Simulation summary

[PBE] HfSnPtSe₆ [P3m1], neutral Hf vacancy, 36-atom cell (remark: doubtful): net spin moment of the cell = 0.222 μB, largest spin moment on one atom = 0.079 μB
[PBEsol] ThAgPO [P4/nmm]: formation energy = -1.9 eV per atom
[WC] ZrTa2C3 [P-3m1], (10-10) surface, 5.5 Å film: work function = 4.2 eV
[LDA] NaCrSe₂ [R3̄m], substitutional Mg on the Na site, 1 in 7: substitution energy = 0.6 eV
[LDA] (001)-oriented orthorhombic FeB₄ surface, 7.5 Å film (remark: doubtful): density of states within about 0.2 eV of the Fermi level = 0.480 states/eV per atom
[PBE] (112̄0)-oriented TiMoC surface [P3m1], 7.5 Å film: work function = 3.5 eV
[vdW-DF2] Pt₃TeSe₅ [P3m1], neutral Pt vacancy (site 2 of 3), 36-atom cell: density of states within about 0.4 eV of the Fermi level = 0.335 states/eV per atom
[r2SCAN] MoTe₂, neutral Te vacancy (site 2 of 2) in a sheet, 36-atom cell: work function = 4.7 eV
[rev-vdW-DF2] Rh, film with its surfaces parallel to the (110) planes, about 8 Å thick, with Fe for the outermost Rh: work function = 4.4 eV
[r2SCAN] Pb2SnTiO6 [R3m], neutral Sn-on-Pb antisite (site 1 of 2), 30-atom cell, from the pure elements (remark: doubtful: it includes the strain energy of another functional's geometry): formation energy = 0.7 eV
[MACE-MPA-0+D3(BJ) (machine-learned potential)] ordered Sr₂Mg₀.₅Zn₀.₅B₂O₆ [C2/m]: volume = 12 Å³ per atom
[MACE-MPA-0 (machine-learned potential)] ordered Ge₁.₅Sn₀.₅SiN₄ [Pm]: shear modulus (Hill average) = 63.98 GPa, Young's modulus (Hill average) = 170.4 GPa, highest zone-centre vibration of the computed cell = 895.9 cm⁻¹
[PBEsol] SnGeSiN₄, film with its surfaces parallel to the (100) planes, about 14 Å thick (on the ordered crystal's own axes), with Zr for the outermost Sn: mean distance to the nearest neighbour = 1.806 Å, height between the outermost atoms = 12.69 Å, distance from a replaced site to the nearest atom of the rest of the film = 1.963 Å
[PBEsol] WS₂, freestanding sheet, under +1.2% of biaxial strain in its plane: ionization energy = 5.8 eV
[PBE] CdFe₂Sb₂P₆O₂₄ [R3̄]: formation energy = -1.9 eV per atom
[PBEsol] SrPd2Ge2 [I4/mmm], neutral Sr interstitial, 25-atom cell, from the pure elements: formation energy = 3.3 eV